{"compound": "Si dangling bond (backed by three Si) with P in place of the Si near the interface of SiO2 on Si0.75Ge0.25(001) strained to Si", "system": "0.8 Å from interface 2 on the Si0.75Ge0.25 side", "method": "HISS", "remark": "one site in one model; not checked against measurements", "passivation reaction energy (negative if exothermic) exchanging atoms with black P and Si (Fermi level at mid-gap of Si0.75Ge0.25) [eV]": -1.30}